DFT results

When TlInO₂ (R3̄m) is calculated with r2SCAN, the heat of formation is -1.34 eV per atom.
When GdFe₂Co₄Si₂ (P4/mmm) is calculated with r2SCAN, the heat of formation is -0.44 eV per atom.
We ran r2SCAN on CeRh2P2 (P4/nmm) and found that its heat of formation is -1.23 eV per atom.
When KLa₂V₃O₉ (C2/m) is calculated with r2SCAN, the heat of formation is -3.05 eV per atom.
When CsBiHg₂Br₆ (Pc) is calculated with r2SCAN+rVV10, the heat of formation is -0.95 eV per atom.
We ran PBE on CoB (Pnma) and found that its heat of formation is -0.40 eV per atom.
We ran PBE on Li₂LaReN₄ (I4̄2m) and found that its heat of formation is -0.81 eV per atom.
We ran r2SCAN+rVV10 on WMo₂S₄ (C2/m) and found that its heat of formation is -0.66 eV per atom.